Computed values

| crystal | space group | functional | result |
|---|---|---|---|
| hexagonal intermetallic Sc3CoRuGa4 | P-6, #174 | r2SCAN | elastic stiffness constant C11 199 GPa; elastic stiffness constant C12 76.2 GPa; elastic stiffness constant C13 81.9 GPa; elastic stiffness constant C33 150 GPa; elastic stiffness constant C44 76.1 GPa |
| cubic Y4Se3S | Pm-3m, #221 | r2SCAN | elastic stiffness constant C11 216 GPa; elastic stiffness constant C12 23.5 GPa; elastic stiffness constant C44 18.8 GPa |